First-principles data

Formula  Space group  Method  Result
Fe$_{7}$CoCa$_{2}$Sr$_{6}$O$_{24}$  Cmm2  r2SCAN+U  Co quadrupolar coupling constant C$_{Q}$ (absolute value) 121 MHz; frequency of the uppermost Co NQR line 26.0 MHz
ordered Ba$_{0.5}$Ca$_{0.5}$CO$_{3}$  P2$_{1}$/m  r2SCAN meta-GGA  Ca quadrupolar coupling constant C$_{Q}$ (absolute value) 0.986 MHz; frequency of the uppermost Ca NQR line 0.209 MHz
TaLi$_{2}$NaSe$_{4}$  P$\bar{4}$2m  r2SCAN+rVV10  Li quadrupolar coupling constant C$_{Q}$ (absolute value) 0.046 MHz; frequency of the uppermost Li NQR line 0.024 MHz; principal component of the electric field gradient at the tantalum site 3.72 ×10²¹ V/m²; η of the EFG at Ta 0.00; Ta quadrupolar coupling constant C$_{Q}$ (absolute value) 285 MHz; frequency of the uppermost Ta NQR line 61.1 MHz
ordered K$_{0.5}$Na$_{0.5}$TlBr$_{4}$  I$\bar{4}$  r2SCAN+rVV10  Na quadrupolar coupling constant C$_{Q}$ (absolute value) 0.531 MHz; frequency of the uppermost Na NQR line 0.265 MHz